[PBEsol] CaNb6Sn6 (P6/mmm), In substituting for Sn (site 1 of 3), 1 in 12: substitution energy = 0.75 eV
[rev-vdW-DF2] Sb2AsS2 (C2/m), Rh_Sb (3-fold site), on 1 of 12 sublattice sites: substitution energy = 0.65 eV